Computed values

formula	case	method	result
proton-transfer transition state of the gas-phase ligand exchange Ga(CH3)3 + HN(CH3)2 → Ga(N(CH3)2)(CH3)2 + CH4	on the singlet surface	ωB97X-D3(BJ)	length of the breaking Ga–C bond 2.27 Å; Mayer bond order (MBO) of the Ga–C bond being broken 0.51; length of the breaking H–N bond 1.35 Å; Mayer bond order (MBO) of the H–N bond being broken 0.35; distance between the Ga and N atoms of the bond being made 2.00 Å; Mayer bond order of the developing gallium–nitrogen bond 0.59
gas-phase formation of Ga(C2H5)2(CH3) and Ga(C2H5)(CH3)2 from Ga(C2H5)3 and Ga(CH3)3 via ligand exchange	-	ωB97X-D3(BJ)	Ga-C distance (new bond, first product) 1.97 Å; MBO of the newly formed Ga–C bond in product 1 1.05; net atomic charge of Ga in the first product by Hirshfeld partitioning 0.51 e; newly formed Ga–C bond distance in product 2 1.98 Å; Ga-C Mayer BO (bond formed, product 2) 0.99; partial atomic charge of gallium in the second product (Hirshfeld method) 0.51 e
transition structure for formation of GaH2(CH3) and SiH3CH3 via gas-phase ligand exchange of GaH(CH3)2 with SiH4	on the singlet surface	ωB97X-D3(BJ)	length of the breaking Ga–C bond 2.14 Å; Mayer bond order (MBO) of the Ga–C bond being broken 0.55; length of the breaking Si–H bond 1.70 Å; Mayer bond order (MBO) of the Si–H bond being broken 0.44; distance between the Ga and H atoms of the bond being made 1.67 Å; Mayer bond order of the developing gallium–hydrogen bond 0.45